r²SCAN gives LaAg3Au in P21/m a L* of 80, an a* value of 2, a color parameter b* of 7 and a colour coordinate C* (CIELAB) of 7. r²SCAN gives the yttrium nickel silicide YNiSi3 in Cmmm a L* of 77, an a* value of 0.00, a color parameter b* of 0.00 and a colour coordinate C* (CIELAB) of 0.00. r²SCAN predicts that CaCu4Si2 in Cmmm has a L* of 77, an a* value of 4, a color parameter b* of 9 and a colour coordinate C* (CIELAB) of 10. r²SCAN predicts that the Au-Bi compound Au5Bi4 in I4/mmm has a L* of 85, an a* value of 0.00, a color parameter b* of 2 and a colour coordinate C* (CIELAB) of 2. r²SCAN gives YFe2Co2 in I4/mmm a L* of 80, an a* value of -2, a color parameter b* of 5 and a colour coordinate C* (CIELAB) of 5. r²SCAN gives the Th-Au compound ThAu in Cmcm a L* of 82, an a* value of -1, a color parameter b* of 6 and a colour coordinate C* (CIELAB) of 6. r²SCAN gives BaCaPd2P2 in P-3m1 a L* of 70, an a* value of 14, a color parameter b* of 1 and a colour coordinate C* (CIELAB) of 14. r²SCAN predicts that the Zr-Ni-Zn compound Zr2Ni2Zn in P4/mbm has a L* of 78, an a* value of -2, a color parameter b* of 2 and a colour coordinate C* (CIELAB) of 3. r²SCAN predicts that the La-Cu-Zn compound La3CuZn2 in Cmmm has a L* of 82, an a* value of -3, a color parameter b* of 0.00 and a colour coordinate C* (CIELAB) of 3. r²SCAN predicts that the La-Pt-Ga compound La3PtGa10 in Pmmm has a L* of 78, an a* value of 1, a color parameter b* of 1 and a colour coordinate C* (CIELAB) of 2. r²SCAN gives the Sr-Pd-Sn compound Sr3Pd2Sn7 in Cmmm a L* of 79, an a* value of 1, a color parameter b* of 5 and a colour coordinate C* (CIELAB) of 5. r²SCAN predicts that Ni2PdAl3 in P4/mmm has a L* of 63, an a* value of 7, a color parameter b* of -12 and a colour coordinate C* (CIELAB) of 14. r²SCAN gives the Sr-Au-In compound Sr2Au6In in P-3m1 a L* of 86, an a* value of -3, a color parameter b* of 6 and a colour coordinate C* (CIELAB) of 7. r2SCAN+rVV10 predicts that the neodymium palladium scandium telluride NdPdScTe3 in P21/m has a L* of 72, an a* value of 0.00, a color parameter b* of 3 and a colour coordinate C* (CIELAB) of 3. r²SCAN predicts that the strontium copper silicide Sr2Cu3Si5 in Ibam has a L* of 76, an a* value of 0.00, a color parameter b* of 1 and a colour coordinate C* (CIELAB) of 1. r²SCAN predicts that Ca5Ag3 in I4/mcm has a L* of 88, an a* value of 2, a color parameter b* of 5 and a colour coordinate C* (CIELAB) of 6. r2SCAN+U predicts that Sr3Mn2WO9 in P-3m1 has a L* of 48, an a* value of 5, a color parameter b* of 16 and a colour coordinate C* (CIELAB) of 16. r²SCAN predicts that Y6Pt2Sn in Immm has a L* of 76, an a* value of 1, a color parameter b* of 6 and a colour coordinate C* (CIELAB) of 6. r²SCAN gives MgZn4Al in Immm a L* of 93, an a* value of -1, a color parameter b* of -2 and a colour coordinate C* (CIELAB) of 2. r²SCAN gives the strontium germanide Sr5Ge7 in P-62m a L* of 70, an a* value of -3, a color parameter b* of -7 and a colour coordinate C* (CIELAB) of 8. r²SCAN gives the Mn-Pt-In compound MnPt6In in P4/mmm a L* of 82, an a* value of 1, a color parameter b* of -4 and a colour coordinate C* (CIELAB) of 5. r²SCAN gives Ca3Au in P21/m a L* of 87, an a* value of 0.00, a color parameter b* of 3 and a colour coordinate C* (CIELAB) of 3. r²SCAN gives the zirconium aluminum antimonide ZrAlSb2 in Amm2 a L* of 76, an a* value of 1, a color parameter b* of -1 and a colour coordinate C* (CIELAB) of 2. r²SCAN predicts that Ti6Co2N in P21/c has a L* of 78, an a* value of 0.00, a color parameter b* of -1 and a colour coordinate C* (CIELAB) of 2.